formula; space group; functional; average volume per atom [Å³/atom]
NpTe; Fm-3m; r²SCAN+rVV10; 31
La2Y2O5(O2); C2/m; r²SCAN; 15